DFT results

Formula, Space group, Case, Theory, Remark, Substitution energy [eV]
ordered W0.5Mo0.5Se2, P-6m2, "vanadium on the Mo site, -1.6% biaxial strain in the (0001) plane, 1/4 doping", PBE, doubtful: it includes the strain energy of another functional's geometry, 0.09
CdHg2Te3, P3m1, "As on the Te site (As(Te)) (next to 4 Hg), 1 of 12 replaced", r²SCAN+D3(BJ), doubtful: it includes the strain energy of another functional's geometry, 1.00
Co3PtSi4, R3, "Ga substituting for Co, 1 in 12", MACE-MPA-0 (machine-learned potential), -, 2.73
ordered W0.5Mo0.5S0.25Se1.75, P3m1, "Bi on the W site (Bi(W)) (site 2 of 2), 1 of 6 replaced", TPSS, doubtful: it includes the strain energy of another functional's geometry, 4.61
LiHg3, P63/mmc, "Cu substituting for Li, under +1.2% of biaxial strain in the (0001) plane, 1 in 6", PET-MAD-S 1.6 (machine-learned potential), -, 1.71
LaRhSi3, I4mm, "Ga on the Si site (Ga(Si)) (5-fold site), 1 of 15 replaced", PBE, doubtful: it includes the strain energy of another functional's geometry, 0.05
B3Al4NAs6, Cm, "In on the B site (In(B)) (site 1 of 3), 1 of 9 replaced", PBEsol, -, -0.69
SiGe3, P-4m2, "Bi substituting for Si, 1 in 8", r²SCAN+rVV10, doubtful: it includes the strain energy of another functional's geometry, 1.52